DFT results

orthorhombic NiPt2Fe (Cmmm), -1% isotropic strain within the (001) plane by CHGNet 0.3.0 (machine-learned potential) → mean atomic volume 13 Å^3/atom
Ge4SSe3 (P21), +1.2% uniaxial strain along [010] by rev-vdW-DF2 → mean atomic volume 23 Å^3/atom
orthorhombic Cu3Co5 (Fmm2), -1% isotropic strain within the (010) plane by MEAM (force field) → mean atomic volume 11 Å^3/atom
monoclinic Sn2GeSiO8 (C2) by PBEsol → mean atomic volume 16 Å^3/atom